the product complex of the gas-phase reaction Hf(CH3O)(MeCp)2(CH3) + C6H5OH → Hf(OC6H5)(MeCp)2(CH3) + CH3OH, singlet; second reactant: a molecular model of a phenolic hydroxyl; surface modeled: an oxidised carbon mask, or a resist by PW6B95-D3(BJ)//ωB97X-D3(BJ) (remark: not checked against measurements) => relative enthalpy at 298 K (vs. separated reactants) -42.7 kJ mol⁻¹
amorphous Al3O3N, reaction Al-O + H2O → Al-OH + H-O of one molecule with one Al-O bond, at one 1.79 Å bond picked as typical, with the attacked Al bonded to 2 O and 2 N, and the leaving O to 3 Al at angles of 89° and 131° to the bond by r²SCAN on r²SCAN+rVV10 geometries (remark: barely checked against measurements; a learned potential made the glass; probably about 0.2 eV too low, to judge by coupled cluster on molecules; the search is unsure in glasses with a metal; the attacked bond doesn't fully break) => transition-state energy relative to the gas-phase molecule and pristine glass 1.98 eV
silicon carbide [F-43m], Sn on Si's site at the intrinsic stacking fault on (111), charge state 0 by r²SCAN (VASP) (remark: not checked against measurements) => segregation energy at the site closest to the fault plane (negative = bound) -0.050 eV
F in place of one Ru atom 0.7 Å below the Ru(10-10) surface, F relaxes off the site by BEEF-vdW on rescaled rev-vdW-DF2 geometries (remark: the same calculation in rev-vdW-DF2 missed its lab check on pure metals; metastable, as the impurity lies lower away from the site) => E_sub (F from HF(g) − ½H2(g), Ru to Ru(s)) 0.94 eV, energy change on moving the impurity to this site from an equivalent site 4.6 Å below the surface -3.38 eV
otherwise clean Si(001)-2×1 in which the first atom's dimer partner is one P atom, reaction H* + H* → H2(g) (recombinative desorption) at neighbouring atoms of two dimers in one row (Si-H and Si-H), 2.36 nm² surface cell by transition-state theory on rev-vdW-DF2//r²SCAN+rVV10 (remark: r2SCAN+rVV10 missed its lab check on barriers; a bare dimer is flat rather than buckled in some state) => log10(k/s⁻¹) at 400 °C -0.5, log10(k/s⁻¹) at 600 °C 2.9, log10(k/s⁻¹) at 800 °C 5.0, log10(k/s⁻¹) at 1000 °C 6.5
reaction Al(N(CH3)2)(dmap)* → Al(dmap)* + N(CH3)2* on Al/Ni-terminated NiAl(110), dmap: 1-dimethylamino-2-propoxide by harmonic transition-state theory on r²SCAN+rVV10//rev-vdW-DF2 (remark: the same calculation in rev-vdW-DF2 missed its lab check on barriers) => base-10 logarithm of the forward reaction rate constant in s⁻¹ at 200 °C 1.9, base-10 logarithm of the forward reaction rate constant in s⁻¹ at 300 °C 3.9, base-10 logarithm of the forward reaction rate constant in s⁻¹ at 400 °C 5.3, log10 of the backward rate constant in site⁻¹ s⁻¹ at 300 °C and unit coverages 10.9
charge-compensated Mn-doped tetragonal ZrO2 (P42/nmc) with Mn on 3.12% of cation sites and vacancies on 1.56% of O sites, stress-free, Zr31MnO63 SQS supercell, one configuration by r²SCAN+rVV10 (remark: this method missed its lab check) => total energy relative to the ferroelectric orthorhombic phase (Pca21) 17.4 meV per formula unit
reaction Rh(Cp)* → Rh* + (Cp)* on Rh(111) precovered with 7.9 CO per nm², surface cell area 1.01 nm² by optB88-vdW//rev-vdW-DF2 (remark: this method puts whole depositions too far uphill) => reaction energy for separately adsorbed reactants and products 0.75 eV
dissociative (e,2e) ionization of gas-phase Zr(NH2) to Zr⁺ and neutral NH2 by r²SCAN-D4//ωB97X-D3(BJ) (remark: not checked against measurements; a ground state's spin is unsure; an atom's spin-orbit lowering may be too small) => thermochemical reaction threshold ΔE(0 K) 10.31 eV
niobium metal [Im-3m], Mo–vacancy pair moving on the Nb sublattice, path: the lowest for long-range travel by GGA-PBEsol (remark: an unconfirmed saddle) => migration barrier Em 1.13 eV
amorphous Si3N4 with 4.3 NH2 and 4.3 NH per nm², reaction N-H* + BuCHCH2 → N-(BuCHCH2·H)* (BuCHCH2 = 1-hexene), 1.16 nm² cell, gas at 10 Pa by transition-state theory on rev-vdW-DF2//r²SCAN+rVV10 (remark: this method missed its lab check on sticking probabilities; its edge-sharing tetrahedra may be unusually reactive; one patch of a glass that a learned potential made; the slab has a lower form) => activation energy of the reaction from the adsorbed state, from the local Arrhenius slope at 250 °C 1.87 eV, lg(k/s⁻¹) for the reaction starting from the adsorbed state, 250 °C -7.6, decadic logarithm of the reverse reaction rate constant, k in s⁻¹, at 250 °C -8.2, log10 of the reaction probability at 250 °C -19.5
the reaction W((CH3)3CN)(N(CH3)2)2* → W((CH3)3CN)(N(CH3)2)* + N(CH3)2* on Si-terminated tetragonal WSi2(112) by r²SCAN+rVV10//rev-vdW-DF2 (remark: the same calculation in rev-vdW-DF2 missed its lab check; the barrier may be too low, as DFT didn't follow the whole path) => reaction barrier measured from the adsorbed reactant 0.19 eV
a-Al2O3 with a surface OH coverage of 7.2 per nm², reaction [C6H5N]H* + AlMe3 → [C6H5N]AlMe2* + CH4 (AlMe3 = trimethylaluminium) at a full inhibitor layer of aniline (bound by aniline + OH* → C6H6N* + H2O; 4.5 per nm²), less one molecule per cell,, 1.11 nm² supercell by ωB97M-V//r²SCAN+rVV10 (remark: not checked against measurements; one patch of a glass that a learned potential made; the slab has a lower form) => ETS relative to the separated reactants 0.04 eV, ΔE‡ (from the adsorbed state) 1.14 eV, ΔE_rxn (separated reactants → adsorbed products) -1.34 eV, energy of the separated products relative to the separated reactants -1.33 eV
one Ga atom on free-standing monolayer 1T-PtSe2 with one Se vacancy in the upper face, where it lands from above, in a periodic sheet of 47 atoms by r²SCAN+rVV10 => HOMO energy relative to the vacuum level on the atom's side -5.26 eV, lowest unoccupied molecular orbital (LUMO) energy with respect to the vacuum on the atom's side of the sheet -5.10 eV
scission of surface-bound Al(CH3)Cl into surface-bound AlCl and CH3 on Cu(111) by RPBE//rev-vdW-DF2 (remark: this method puts whole depositions too far uphill) => reaction energy for separately adsorbed reactants and products 0.60 eV
rhombohedral aluminium fluoride, Ti(i) by DD-RSH-CAM (remark: a lower state may be missing; this method missed its lab check on levels) => zero-phonon line for electron capture in charge state +3 9.24 eV, relaxation energy E_rel (electron capture, initial charge +3) 1.90 eV, average vibrational quantum for electron capture by a centre of charge +3 69 meV, lower bound on the HR factor for electron capture at charge +3 27.4, classical ΔEb for nonradiative electron capture at charge +3 7.07 eV, emission maximum assuming radiative electron capture by a center of charge +3 7.34 eV